Computed values

| Compound | Space group | Functional | Colour parameter L* | CIE 1976 a* coordinate | Color parameter b* | CIE 1976 a,b chroma |
|---|---|---|---|---|---|---|
| orthorhombic VCrB | #62 | r2SCAN meta-GGA | 79 | 2 | 0.00 | 2 |
| triclinic Ag5Zn2Ga2 | #2 | r2SCAN meta-GGA | 90 | 0.00 | 2 | 2 |
| Ba2Rh2Si | C2/c | r2SCAN meta-GGA | 75 | 1 | -2 | 2 |
| cubic Mg | #229 | r2SCAN meta-GGA | 97 | 0.00 | 0.00 | 0.00 |